Computed values

With transition-state theory on optB88-vdW//r2SCAN+rVV10, we obtain for tetrakis(tert-butoxo)hafnium adsorbed on a full inhibitor layer of acetic acid (bound by AcOH + NH2* → C2H3O2* + NH3; 4.3 per nm²) on NH₂/NH-terminated amorphous Si₃N₄ (4.3 NH₂/nm², 4.3 NH/nm²) (1.16 nm² periodic slab, gas held at 10 Pa) (remark: not checked against measurements; crowded by its periodic images; one patch of a glass that a learned potential made; the slab has a lower form; with estimated vibrations) a log₁₀ of the equilibrium fractional surface coverage of the undissociated molecule at 250 °C, reactions excluded of -5.0.

Calculations on Al2O3 (R-3c) (corundum-type structure, in biaxial tension in (10-10), equal strains in the plane, free along its normal) with HSE06 on r2SCAN geometries (remark: past the first instability in r2SCAN; on a coarse k-mesh that may miss the band edges) yield a band gap at the r2SCAN maximum stress of 5.44 eV.